DFT results

Task: estimate the revPBE result for an isolated sheet of As2Sb2Br3Cl3I6 (remark: doubtful: it includes the strain energy of another functional's geometry).
Answer: mixing energy relative to isostructural AsSbCl3I3 and AsSbBr3I3 sheets 0.436 meV/atom

Q: What does DFT-PBE give for an isolated sheet of As2Sb2Br5ClI6?
A: The mixing energy relative to isostructural AsSbCl3I3 and AsSbBr3I3 sheets is 0.698 meV/atom.